β-Si$_{3}$N$_{4}$(0001) surface with NH$_{2}$ and NH densities of 6.0 and 6.0 per nm², after 5.3 HF per nm² were adsorbed, in-plane supercell area: 1.50 nm2 by r2SCAN+rVV10 (remark: from a provisional projection) → pre-modification mean ICOHP of the back bonds to N that survive, at surface Si that becomes bonded to 1 added F -8.21 eV, average Si-N back-bond ICOHP after surface modification (unbroken bonds, surface Si with 1 added F) -8.46 eV
clean GaN(10-10) surface after uptake of 12.2 H atoms/nm², in-plane supercell area: 0.99 nm2 by r2SCAN+rVV10 (remark: from a provisional projection) → pre-modification mean ICOHP of the back bonds to N that survive, at surface Ga that becomes bonded to 1 added H -6.69 eV, average Ga-N back-bond ICOHP after surface modification (unbroken bonds, surface Ga with 1 added H) -5.24 eV